compound, symmetry, system, functional, average nearest-neighbor distance ⟨dNN⟩ [Å], avg. NN distance at the Sb site (8 neighbors) [Å]
SbS3, P-1, on the lattice of VS3, r2SCAN+D3(BJ), 2.121, 2.785